DFT results

Q: What does r2SCAN give for the (010) surface of KCN (space group No. 9) (4.4 Å film)?
A: The ionization energy is 6.87 eV.

Task: estimate the r2SCAN result for the (100) surface of BaPd₂InAl (space group No. 129) (9.1 Å film).
Answer: surface energy 0.80 J m⁻²

Task: estimate the MACE-MPA-0 (machine-learned potential) result for the (110) surface of HfZr₄C₄N (space group No. 139) (4.6 Å film).
Answer: surface energy 1.97 J m⁻²

Task: estimate the PBEsol result for HfTaNb₂C₄ (space group No. 160).
Answer: electronic density of states near the Fermi level (within about 0.2 eV) 0.301 states/eV per atom, GH 221.1 GPa, Hill Young's modulus EH 535.3 GPa, single-crystal elastic constant C11 590.8 GPa, single-crystal elastic constant C12 146.1 GPa and single-crystal elastic constant C13 186.2 GPa

Q: What does r2SCAN give for HfScZnAl₃ (space group No. 160)?
A: The electronic density of states near the Fermi level (within about 0.4 eV) is 0.570 states/eV per atom and the Sc₂ZnAl₃–Hf₂ZnAl₃ mixing energy (R3̄m endmembers as reference) is 23.74 meV/atom.

Q: What does PET-OMat-S (machine-learned potential) give for TiNb₂Mo₃ (space group No. 123)?
A: The formation energy is -0.07 eV/atom.

Task: estimate the HSE06 result for K₄InBr₂Cl₃ (space group No. 12).
Answer: average distance d_avg from Br to the 6 nearest atoms 3.292 angstrom and average distance d_avg from Cl to the 6 nearest atoms 3.224 angstrom

Q: What does mBEEF give for the (100) surface of Mg₂Si (space group No. 129) (4.1 Å film)?
A: The ionization energy is 3.18 eV.

Task: estimate the r2SCAN result for the (001) surface of HfTi₄N₄ (space group No. 87) (8.4 Å film).
Answer: ⟨dNN⟩ 2.049 angstrom, distance between the top and bottom atomic planes of the slab 6.502 angstrom and closest atom–atom distance 1.999 angstrom

Task: estimate the optB88-vdW result for Co₃Ni₂Cu₂ (space group No. 160).
Answer: electronic density of states near the Fermi level (within about 0.4 eV) 1.017 states/eV per atom, spin polarization near EF -59.01 % and largest atomic spin magnetic moment 1.586 μ_B

Task: estimate the PET-OMat-S (machine-learned potential) result for a Ge-for-P substitution in LiHAlPO₅ (space group No. 2) (1 in 4).
Answer: energy of substitution 4.80 eV

Task: estimate the WC result for Ta₂WB₂ (space group No. 127).
Answer: electronic density of states near the Fermi level (within about 0.2 eV) 0.229 states/eV per atom

Q: What does HISS give for the (010) surface of In2Al3P4Sb (space group Cm) (4.1 Å film)?
A: The theoretical direct gap Eg,dir is 2.912 eV.

Q: What does r2SCAN give for neutral antisite Mg on the Zn sublattice (site 1 of 5) in ordered Mg₀.₃₇₅Zn₀.₆₂₅S₀.₈₇₅Se₀.₁₂₅ (space group No. 156) (48-atom cell)?
A: The average outward displacement of the defect's nearest neighbors is 0.076 angstrom and the max. displacement of host atoms is 0.077 angstrom.

Task: estimate the HSE06 result for the (010) surface of V₉W (space group No. 11) (8.4 Å film).
Answer: work function 4.95 eV

Task: estimate the LDA result for a neutral S vacancy in ZrPS (space group C2/m) (30-atom cell, from the pure elements) (remark: doubtful: it includes the strain energy of another functional's geometry).
Answer: E_f 3.32 eV

Task: estimate the HSE06 result for neutral Li in an interstitial position in Pb₇SSe₄Te₂ (space group No. 12) (42-atom cell, from the pure elements) (remark: doubtful: it includes the strain energy of another functional's geometry).
Answer: E_f -0.45 eV

Task: estimate the PET-MAD-S 1.6 (machine-learned potential) result for the (100) surface of Sc2AlN3 (space group P21/m) (5.3 Å film).
Answer: surface energy 3.75 J m⁻²

Q: What does rMS-RPBEl give for the (001) surface of α-AgVO₃ (space group No. 15) (10.6 Å film)?
A: The theoretical direct gap Eg,dir is 2.125 eV.

Q: What does rev-vdW-DF2 give for the (010) surface of Ir₂Al₈Ge (space group No. 12) (7.1 Å film)?
A: The work function is 4.43 eV.

Q: What does HSE06 give for AgZn₇Ga₄ (space group No. 164)?
A: The electronic density of states near the Fermi level (within about 0.4 eV) is 0.246 states/eV per atom.

Task: estimate the PET-OMat-S (machine-learned potential) result for Pd2Pt8Ag (space group C2/m).
Answer: formation energy -0.01 eV/atom

Q: What does HSE06 give for IrAu₈ (space group No. 139)?
A: The formation energy is 0.18 eV/atom.

Q: What does r2SCAN give for an Al-for-Ga substitution in Rh₇Ga (space group No. 225) (1 in 4)?
A: The electronic density of states near the Fermi level (within about 0.4 eV) is 0.973 states/eV per atom.